crystal, symmetry, system, theory, remark, surface energy per unit area [J/m^2]
MgSc4AgZn2 intermetallic, R-3m, "(11-20) surface plane, 11.9 Å thick", MACE-MPA-0 (machine-learned potential), -, 1.11
AuCuIn, I4/mmm, "(001) surface, 20.4 Å film", rMS-RPBEl, doubtful: it includes the strain energy of another functional's geometry, 0.64
SrZnSn2 intermetallic, P2_1/m, "(010) surface plane, 11.3 Å thick", DFT-r2SCAN, doubtful: the reference from which the result counts may be unsound, 0.61
(010) MgMnBi2S4Cl2 surface, C2/m, 5.7 Å thick, DFT-HSE06, not the ground state, 0.61
La2Ni2Ga intermetallic, Cmmm, "(100) surface plane, 3.9 Å thick", DFT-r2SCAN, -, 1.00
RuCuZn2 intermetallic, R-3m, "(11-20) surface plane, 13.4 Å thick", optPBE-vdW, doubtful: it includes the strain energy of another functional's geometry, 1.60
Hf4PdCu, P4/mmm, "(110) surface, 4.5 Å film", r2SCAN+D3(BJ)-ATM, -, 2.15
(010) Cu2ZnSiSSe3 surface, Cm, 15.4 Å thick, DFT-r2SCAN, -, 0.55
zirconium copper aluminum silicide Zr3CuAl3Si2, P-62m, "(10-10) surface plane, 17.4 Å thick", optB88-vdW, doubtful: it includes the strain energy of another functional's geometry, 1.89
CoPdNi2 intermetallic, I-4m2, "(100) surface plane, 8.9 Å thick", DFT-PBEsol, -, 2.43
(100) AlB2P2As surface, I-4m2, 6.9 Å thick, DFT-r2SCAN, -, 1.20
(100) Ag2InBS4 surface, I-4, 13.9 Å thick, r2SCAN+D4, -, 0.83